[optB88-vdW//rev-vdW-DF2] H-transfer step from adsorbed CH3CHO to the Ru(10-15) surface, CH3CHO* → CH3CO* + H* (remark: the same calculation in rev-vdW-DF2 missed its lab check): energy barrier for the surface reaction from the adsorbed initial state = 0.13 eV, apparent activation energy relative to the gas-phase reactant = -1.57 eV
[RPBE//rev-vdW-DF2] splitting of an adsorbed CF species into atomic C and atomic F, both adsorbed on Ir(111): energy barrier for the surface reaction from the adsorbed initial state = 1.65 eV
[RPBE//rev-vdW-DF2] the reaction Mo((CH3)3CN)(N(CH3)2)2* → Mo(N(CH3)2)2* + (CH3)3CN* on Mo(110) (remark: the saddle has no imaginary mode on a rigid slab): energy barrier for the surface reaction from the adsorbed initial state = 1.05 eV
[optB88-vdW//rev-vdW-DF2] the reaction SiCH3* → CH3* + Si* on Si-terminated NiSi2(111) (remark: the same calculation in rev-vdW-DF2 missed its lab check): energy barrier for the surface reaction from the adsorbed initial state = 1.01 eV
[optB88-vdW//rev-vdW-DF2] the reaction Si2H6* → SiH3SiH2* + H* on Rh(111) precovered with 9.9 Si per nm², 1.01 nm² cell (remark: the same calculation in rev-vdW-DF2 missed its lab check on clean surfaces' barriers): energy barrier for the surface reaction from the adsorbed initial state = 0.33 eV, reverse activation barrier from the separately adsorbed products = 1.35 eV, apparent activation energy relative to the gas-phase reactant = -0.13 eV
[RPBE//rev-vdW-DF2] the reaction CH2OH* → CH2* + OH* on Ni-terminated δ-Ni2Si(100) (axes b < a < c): energy barrier for the surface reaction from the adsorbed initial state = 0.60 eV
[RPBE//rev-vdW-DF2] dissociation of SiIOH* into SiOH* and I* on Si-terminated hexagonal MoSi2(10-11) (remark: the saddle has no imaginary mode on a rigid slab; the barrier may be too low, as DFT didn't follow the whole path): energy barrier for the surface reaction from the adsorbed initial state = 0.31 eV
[rev-vdW-DF2] formation of MoO2NCl* and H* from MoO2(NH)Cl* on the Mo/N-terminated β-Mo2N(001) slab (remark: this method missed its lab check; the program warned about an electronic state): energy barrier for the surface reaction from the adsorbed initial state = 1.38 eV